DFT results

formula; symmetry; system; functional; remark; E_surf [J/m2]; measured
Fe₄Zn₃; I4/mmm; (001)-oriented surface, 10.0-Å-thick slab; WC; doubtful: it includes the strain energy of another functional's geometry; 1.7; -
Cu₄GaTe₅; R3m; (112̄0)-oriented surface, 8.3-Å-thick slab; r2SCAN; -; 0.4; -
K2PbSnAs2; P3m1; (11-20) surface, 6.3 Å film; BLYP; -; 0.2; -
Pt5PdCu4; P4/mmm; (110) surface, 7.7 Å film; r2SCAN; -; 1.9; -
YZnGa₃; I4mm; (100)-oriented surface, 12.5-Å-thick slab; r2SCAN+SOC; -; 0.8; -
Au₄Cu; I4/m; (100)-oriented surface, 12.8-Å-thick slab; r2SCAN; doubtful: it includes the strain energy of another functional's geometry; 1.2; Cu0.2Au0.8 (alloy): mean surface energy = 1.14 J/m² (1123 K)
L12 MnPt₃; -; (311)-oriented surface, 4.7-Å-thick slab; PBEsol; -; 2.4; -
SrAu₂Cu; R3̄m; (101̄0)-oriented surface, 6.4-Å-thick slab; r2SCAN+SOC; doubtful: it includes the strain energy of another functional's geometry; 1.1; -
BeZnTe₂; Pna2₁; (010)-oriented surface, 12.4-Å-thick slab; MACE-MPA-0+D3(BJ) (machine-learned potential); -; 0.5; -
Pd3Ag4; Immm; (100) surface, 7.0 Å film; r2SCAN; -; 1.4; -
Ba₄Mg₃Ag; P4/mmm; (110)-oriented surface, 5.9-Å-thick slab; HISS; doubtful: it includes the strain energy of another functional's geometry; 0.4; -
NiAs-type TiSe; P6₃/mmc; (112̄0)-oriented surface, 10.1-Å-thick slab; PBEsol; -; 1.2; -
YPd₂ZnGa₂; P3̄m1; (112̄0)-oriented surface, 8.5-Å-thick slab; HSE06; doubtful: it includes the strain energy of another functional's geometry; 1.3; -
Sb₄Se₃Te₃; Immm; (010)-oriented surface, 9.1-Å-thick slab; HISS; doubtful: it includes the strain energy of another functional's geometry; 0.1; -
YScGe₂; Pmc2₁; (010)-oriented surface, 11.1-Å-thick slab; PET-MAD-S 1.6 (machine-learned potential); -; 1.5; -
BaLaPd₂Ga₂; P3̄m1; (112̄0)-oriented surface, 9.0-Å-thick slab; HSE06; doubtful: it includes the strain energy of another functional's geometry; 0.8; -
TaNbWMo3; P21/m; (100) surface, 13.5 Å film; r2SCAN+SOC; doubtful: it includes the strain energy of another functional's geometry; 3.0; -
Ni4Cu4Zn; I4/mmm; (001) surface, 3.6 Å film; PET-OMat-S (machine-learned potential); -; 1.9; -
B31 NiSi; -; (001)-oriented surface, 8.3-Å-thick slab; r2SCAN; -; 2.1; -
K₅HBr₄; I4/mmm; (110)-oriented surface, 13.0-Å-thick slab; PET-OMat-S+D3(BJ) (machine-learned potential); -; 0.2; -
Ba₅Sb₄; Cmce; (001)-oriented surface, 9.0-Å-thick slab; r2SCAN; -; 0.4; -
Zn₂STe; R3m; (112̄0)-oriented surface, 8.1-Å-thick slab; r2SCAN; -; 0.3; -
Ta₂NbP₃; R32; (101̄0)-oriented surface, 9.9-Å-thick slab; PBEsol; -; 2.8; -
Pt₄Ni₃Sn; I4/mmm; (100)-oriented surface, 3.9-Å-thick slab; AM05; doubtful: it includes the strain energy of another functional's geometry; 2.2; -